formula, case, theory, remark, Voronoi volume of the Mo antisite atom [Å³]
molybdenum on Si sites in the tetragonal MoSi₂(110) / Ti-terminated TiN(111) coincidence interface, "lowest-energy site, 1 antisite per 0.71 nm², 4:9 surface-cell coincidence, twist 0.1°, TiN strain 0.9% and 0.6%", r2SCAN meta-GGA, "an idealized interface, with no sites tried inside the TiN", 14.6